Calculated properties

harmonic transition-state theory on optB88-vdW//rev-vdW-DF2 run on elementary step AlH2F* + * → AlH2* + F* on Ru(0001) (remark: the same calculation in rev-vdW-DF2 missed its lab check on barriers) finished: log10 of the forward rate constant in s⁻¹ (200 °C) = -7.0, log10 of the forward rate constant in s⁻¹ (300 °C) = -3.5, log10 of the forward rate constant in s⁻¹ (400 °C) = -1.0, log10 of the backward rate constant in s⁻¹ (300 °C, per site at unit coverages) = 11.9, log10 of the reaction probability per collision from the gas (300 °C) = 0.0
harmonic transition-state theory on RPBE//rev-vdW-DF2 run on surface reaction CH2C(O)CHC* + O* ⟶ CHC(O)CHC* + OH* on the Mo(110) slab finished: log10 of the forward rate constant in s⁻¹ (200 °C, per site at unit coverages) = -4.0, log10 of the forward rate constant in s⁻¹ (300 °C, per site at unit coverages) = -1.0, log10 of the forward rate constant in s⁻¹ (400 °C, per site at unit coverages) = 1.0, log10 of the backward rate constant in s⁻¹ (300 °C, per site at unit coverages) = 9.1